{"formula": "diamond-cubic Ge", "sg": "Fd-3m, cubic", "case": "Bi_{Ge}–P_{Ge} pair, net spin 1 μB at charge +1 and 0 μB at charge 0", "xc": "HSE06", "remark": "one charge is never the lowest (negative U); it has rearranged away from the named sites; one vibration describes it poorly; from an extrapolated curve; such barriers missed their lab check, and real ones can be far lower", "classical capture barrier from the configuration-coordinate curves (electron capture at charge +1) [eV]": 0.07, "Marcus capture barrier (electron capture at charge +1) [eV]": 0.00, "Marcus capture barrier (hole capture at charge 0) [eV]": 0.06}